Compound & Symmetry & System & Functional & Remark & Result \\
\hline
AlB2-type YB2 & P6/mmm & +1.5% uniaxial strain along [1-100], other dimensions held & PET-OMAD-S (machine-learned potential) & - & total energy per atom referenced to zero strain 2.460 meV per atom; axial stress under uniaxial loading (tensile positive) 4.421 GPa \\
Mo2S3Se & P3m1 & +1.5% biaxial strain in the (0001) plane & PET-OMAD-S+D3(BJ) (machine-learned potential) & - & total energy per atom referenced to zero strain 6.318 meV per atom; avg. in-plane stress (+ = tension) 3.974 GPa \\
Fe6PtPd & P4/mmm & +3.6% shear strain between [100] and [001] & EAM (force field) & - & total energy per atom referenced to zero strain 4.129 meV per atom; shearing stress (τ) 3.000 GPa \\
HgCd₂S₂Se & #156 & biaxial ε∥ = -2.4%, (0001) plane & DFT-PBEsol & - & total energy per atom referenced to zero strain 9.251 meV per atom; avg. in-plane stress (+ = tension) -2.281 GPa \\
Cd₄ZnS₃Se₂ & #160 & biaxial ε∥ = +1.6%, (0001) plane & MACE-MPA-0 (machine-learned potential) & - & total energy per atom referenced to zero strain 3.385 meV per atom; avg. in-plane stress (+ = tension) 1.258 GPa \\
SnGeO₄ & #14 & biaxial ε∥ = -1.5%, (100) plane & PET-OMat-S (machine-learned potential) & - & total energy per atom referenced to zero strain 4.829 meV per atom; avg. in-plane stress (+ = tension) -4.777 GPa \\
Zr₄Co₇Ge₆ & #229 & biaxial ε∥ = +0.8%, (001) plane & PET-OMat-S (machine-learned potential) & - & total energy per atom referenced to zero strain 1.663 meV per atom; avg. in-plane stress (+ = tension) 2.308 GPa \\
TaTi₄C₅ & #139 & biaxial ε∥ = +0.8%, (100) plane & PET-MAD-S 1.6 (machine-learned potential) & - & total energy per atom referenced to zero strain 2.161 meV per atom; avg. in-plane stress (+ = tension) 4.137 GPa \\
ZrHfMo₄N₆ & #164 & -1% uniaxial strain parallel to [0001] & PET-MAD-S 1.6 (machine-learned potential) & - & total energy per atom referenced to zero strain 1.527 meV per atom; axial stress under uniaxial loading (tensile positive) -4.403 GPa \\
MgNiFe₄O₈ & #160 & biaxial ε∥ = -2.4%, (0001) plane & DFT-r2SCAN & not the ground state; doubtful & total energy per atom referenced to zero strain 13.04 meV per atom \\
Pb4SnSe5 & R-3m & +1% biaxial strain in the (0001) plane, other dimensions held & DFT-PBEsol & - & total energy per atom referenced to zero strain 1.951 meV per atom; avg. in-plane stress (+ = tension) 1.137 GPa \\
stannite-type Cu₂CdSnSe₄ & - & +1% uniaxial strain parallel to [110] & PET-MAD-S 1.6+D3(BJ) (machine-learned potential) & - & total energy per atom referenced to zero strain 0.414 meV per atom; axial stress under uniaxial loading (tensile positive) 0.561 GPa \\
MoSe₂ & - & isolated sheet, +3% in-plane biaxial strain & DFT-PBEsol & - & total energy per atom referenced to zero strain 22.61 meV per atom; avg. in-plane σ2D (tension > 0) 3.845 N/m \\
Rb₂NiTe₂ & #71 & under uniaxial strain of +2% in the [010] direction, other dimensions fixed & DFT-PBE & - & total energy per atom referenced to zero strain 1.361 meV per atom; axial stress under uniaxial loading (tensile positive) 0.617 GPa \\
B₂NP & #160 & under uniaxial strain of +2.4% in the [0001] direction, other dimensions fixed & GFN1-xTB (tight binding) & - & total energy per atom referenced to zero strain 8.915 meV per atom; axial stress under uniaxial loading (tensile positive) 12.96 GPa \\
TiNb2CN2 & I4mm & +0.8% uniaxial strain along [001] & PET-OMat-S (machine-learned potential) & - & total energy per atom referenced to zero strain 0.982 meV per atom; axial stress under uniaxial loading (tensile positive) 3.604 GPa \\
Na₃LiNb₄O₁₂ & #5 & biaxial ε∥ = -1.5%, (001) plane & PET-MAD-S 1.6 (machine-learned potential) & - & total energy per atom referenced to zero strain 4.771 meV per atom; avg. in-plane stress (+ = tension) -3.845 GPa \\
Li₄SrSe₂I₂ & #123 & under +1.5% shear between [001] and [100] & PET-OMat-S (machine-learned potential) & - & total energy per atom referenced to zero strain 0.155 meV per atom; shearing stress (τ) 0.117 GPa \\
Ge₃BiGaTe₆ & #160 & biaxial ε∥ = +2.4%, (0001) plane & rev-vdW-DF2 & - & total energy per atom referenced to zero strain 5.847 meV per atom; avg. in-plane stress (+ = tension) 1.344 GPa \\
TaSnS₂ & #194 & biaxial ε∥ = +2%, (0001) plane & PET-MAD-S 1.6 (machine-learned potential) & - & total energy per atom referenced to zero strain 9.870 meV per atom; avg. in-plane stress (+ = tension) 3.655 GPa \\
Hg2Cd2S3Se & P3m1 & -1% biaxial strain in the (11-20) plane & Stillinger-Weber (force field) & - & total energy per atom referenced to zero strain 1.821 meV per atom; avg. in-plane stress (+ = tension) -1.149 GPa \\
defect chalcopyrite ZnIn₂Te₄ & - & biaxial ε∥ = +0.8%, (001) plane & DFT-PBE & - & total energy per atom referenced to zero strain 0.498 meV per atom; avg. in-plane stress (+ = tension) 0.295 GPa \\
GeSi₂ & #12 & biaxial ε∥ = +1.5%, (001) plane & Tersoff (force field) & - & total energy per atom referenced to zero strain 4.888 meV per atom; avg. in-plane stress (+ = tension) 2.463 GPa \\
Ti₈CN₇ & #65 & +3% biaxial strain in (001), no Poisson relaxation & GFN1-xTB (tight binding) & - & total energy per atom referenced to zero strain 27.76 meV per atom; avg. in-plane stress (+ = tension) 13.80 GPa \\